We ran r2SCAN on Sr3Co(CN)3 (space group P63/m, No. 176) and found that its mean longitudinal polar phonon is 41 meV.

We ran r2SCAN+rVV10 and r2SCAN on CsNaTe (space group P4/nmm, No. 129) and found that its mean longitudinal polar phonon is 15 meV.

We ran r2SCAN on AsPO5 (space group C2/c) and found that its mean longitudinal polar phonon is 83 meV.

We ran r2SCAN on ZnAu2O4 (space group I41/amd, No. 141) and found that its mean longitudinal polar phonon is 51 meV.

When Bi4SnSe7 (space group P-3m1, No. 164) is calculated with r2SCAN+rVV10 and r2SCAN, the mean longitudinal polar phonon is 18 meV.

We ran r2SCAN+rVV10 and r2SCAN on RhSbSe4 (space group C2/m) and found that its mean longitudinal polar phonon is 19 meV.

We ran r2SCAN on Sr2ScAsO6 (space group Fm-3m, No. 225) and found that its mean longitudinal polar phonon is 73 meV.

We ran r2SCAN+rVV10 and r2SCAN on aluminium arsenite (space group R-3, No. 148) and found that its mean longitudinal polar phonon is 94 meV.